{"compound": "δ-NW", "space_group": "P-6m2, hexagonal", "system": "-2.25% biaxial strain in the (0001) plane, other dimensions held", "method": "DFT-r2SCAN", "remark": "without LO-TO splitting", "highest zone-center phonon frequency [cm-1]": 534}
{"compound": "Al4C2Ge", "space_group": "R3m", "method": "DFT (LDA)", "density of states within about 0.2 eV of the Fermi level [states/eV per atom]": 0.268}
{"compound": "GeSiTaTi", "space_group": "Pmmm, orthorhombic", "method": "LAK", "density of states within about 0.2 eV of the Fermi level [states/eV per atom]": 0.420}
{"compound": "HfO3Zn", "space_group": "R3c, rhombohedral", "method": "DFT-PBEsol", "formation energy [eV/atom]": -2.75}